Calculated properties

Ga2Zr3Nb (No. 42)
functional: r2SCAN meta-GGA
ρ(300 K): 42.1 micro-ohm cm

PtGaGe (F-43m)
functional: r2SCAN meta-GGA
ρ(300 K): 14.6 micro-ohm cm